Computed values

180° domain wall on (010) in polar orthorhombic (Pca21) HfO₂, Pbca-like wall (tetragonal pattern reversed, polar layers in register), +2% biaxial strain across the polar axis by DFT-PBEsol (remark: not checked against measurements) -> wall energy 11.9 mJ/m², barrier for the whole wall to move one step (with oxygen staying in its cation tetrahedron) 634.2 mJ/m², change in polarization across the wall (with oxygen staying in its cation tetrahedron) 94.2 μC/cm²
bcc W(110)/CsCl-type RuSi(110) interface, bottom layer named first, 11:6 surface-cell coincidence, residual strain ≤ 2.1%, close-packed rows at 9° to those of the preceding crystal by r2SCAN + Landauer transport (remark: this method missed its lab check on sharp joins of pure metals; an idealized interface) -> specific resistance 4.50 fΩ m², mean electron reflection probability (incident from the lower W) 81.8 %, mean electron reflection probability (incident from the upper RuSi) 57.8 %, Landauer conductance per area 0.1551 ×10¹⁵ S/m²
unsupported (001) nanosheet comprising 2 cationic layers of m-ZrO₂ (P21/c), H₂O adsorbed on both faces, 2 per 27 Å² on each by r2SCAN+rVV10 (remark: not checked against measurements; sensitive to the arrangement of H) -> magnitude of the difference between its faces' vacuum levels 0.00 eV, change in ionisation energy from the bare film (from the bulk band edge, mean of both faces) -0.84 eV
c-Ge (Fd-3m) at a substitutional Bi doping level of 2.0×10²⁰ cm⁻³ (atomic fraction 0.463%), periodic arrangement of neutral dopant atoms, undoped bulk r2SCAN cell dimensions, without spin-orbit coupling, E_CBM evaluated at L by LAK on r2SCAN geometries (remark: the same calculation in HSE06 missed its lab check) -> theoretical change in the band gap (undoped host with as many electrons in jellium) -0.003 eV